Calculations on rhombohedral Re3FeSi4 (R3) with PET-OMat-S (machine-learned potential) yield a formation energy of -0.31 eV/atom.